Calculated properties

According to BEEF-vdW, tetragonal Ru2Pt2CuAgAl12 [I4mm, No. 107] (remark: doubtful: it includes the strain energy of another functional's geometry) has an energy of mixing from RuPtCuAl6 and RuPtAgAl6 in the P4mm structure of -1.858 meV/atom.